DFT results

| Crystal | Space group | Case | Functional | Electron affinity (EA) [eV] |
|---|---|---|---|---|
| YSiTe3 | P-31m | sheet, 1 layer | HSE06+D3 | 4.52 |